Calculated properties

crystal; symmetry; theory; result
orthorhombic Ba₃RbO₂; Cmcm, no. 63; r2SCAN; "smallest principal plasma frequency ħω_p 1.88 eV; middle principal plasma frequency normalised by the highest 0.95; solar absorptance of a flat surface 48 %; daylight transmittance at a film thickness of 10 nm 95 %; plasmonic quality factor −ε_1/ε_2 at 633 nm 1.37; spectral reflectance at 633 nm 50 %"
tetragonal Cu₇ScAs; P4/nmm, no. 129; r2SCAN; magnetization M 0.00 Bohr magnetons per atom